{"formula": "rhombohedral Ga4 P4 S1 Zn1", "sg": "R3m", "case": "(11-23) facet", "xc": "r²SCAN", "remark": "may be polar", "surface energy γ [J m⁻²]": 1.0}
{"formula": "SrV2O6", "sg": "Pnma", "xc": "r2SCAN+U", "K_0 [GPa]": 84}
{"formula": "orthorhombic Ca1 Ir1 Sn1", "sg": "Pnma", "case": "(101) facet, slab: large", "xc": "RPBE", "ΔE_ads(CO) at the RPBE level [eV]": -2.17}
{"formula": "rhombohedral Na1 Nb1 O6 Sr3", "sg": "R-3c", "xc": "G₀W₀@r2SCAN", "bandgap calculated with G0W0 [eV]": 5.59}
{"formula": "hexagonal Ge5 Mg9", "sg": "P63/m", "xc": "HSE06", "theoretical smallest direct band-gap energy E_g,dir [eV]": 0.19}
{"formula": "AgCdInSe3", "sg": "Cc", "xc": "r2SCAN+rVV10", "volume [Å³/atom]": 28}
{"formula": "rhombohedral Cd1 Ga1 S1 Sb1", "sg": "R3m", "xc": "r2SCAN+rVV10", "net magnetic moment μ [μB per atom]": 0.0}
{"formula": "cubic Mo1 Re1 V2", "sg": "Fm-3m", "case": "(221) facet", "xc": "r²SCAN", "vacuum work function [eV]": 4.1}
{"formula": "tetragonal Ge2 Se6 Si1", "sg": "I-42d", "case": "(001) facet", "xc": "r2SCAN+rVV10", "surface energy γ [J m⁻²]": 0.6}
{"formula": "rhombohedral Bi1 Cs1 F6", "sg": "R-3", "xc": "r²SCAN", "D_calc [g/cc]": 5.04, "formation energy with respect to competing phases [meV atom⁻¹]": -128, "E_coh per atom [eV atom⁻¹]": 3.44}
{"formula": "orthorhombic I3 In2 Li1", "sg": "Pnma", "xc": "r²SCAN", "net magnetic moment μ [μB per atom]": 0.0}
{"formula": "cubic Ga1 Nb7", "sg": "Im-3m", "xc": "r²SCAN", "K_0 [GPa]": 173}